alpha-AlLiO2(11-20) surface, slab thickness = 8.4 Å by rSCAN → electron affinity χ 2.05 eV
AlGaNP(11-20) surface (space group P3m1), slab thickness = 5.3 Å by GGA-PBE (remark: doubtful: it includes the strain energy of another functional's geometry) → surface formation energy 0.63 J m⁻²
C4Si3Sn (space group Cm) by GFN1-xTB (tight binding) → N(E) within ~0.4 eV of E_F 0.336 states/eV per atom
NaCdP (sodium cadmium phosphide) (space group P63mc) by r²SCAN → lattice parameter a 4.354 Å, cell parameter along the c axis 9.225 Å
GeSi10Sn (space group P1) by GGA-PBEsol → lattice parameter a 3.918 Å, lattice parameter b 7.835 Å, cell parameter along the c axis 8.766 Å, density ρ 3.071 g/cm3, average nearest-neighbor distance ⟨d_NN⟩ 2.375 Å, Sn–neighbour distance averaged over the 4 closest atoms 2.531 Å
intermetallic NbSn2(010) surface (space group Fddd), slab thickness = 7.4 Å by GGA-PBE → work function φ 4.18 eV
ScInN2 (scandium indium nitride) (space group P4/mmm), neutral N vacancy (next to 4 In and 2 Sc), 32-atom supercell, referenced to the pure elements by r²SCAN → formation enthalpy 2.40 eV
GaAl4As5 (gallium aluminum arsenide) (space group Imm2), (100) slab, slab thickness = 6.1 Å by GGA-PBE → electron affinity χ 4.95 eV